[PBEsol] Sc3PdAg2 (P4/mmm), neutral Sc vacancy (14-fold site), 24-atom cell, from the pure elements: defect formation enthalpy ΔHf = 2.06 eV
[HISS] Ni₄W(101) (I4/m), 9.0 Å thick film (remark: doubtful: it includes the strain energy of another functional's geometry): γ_surf = 3.09 J m-2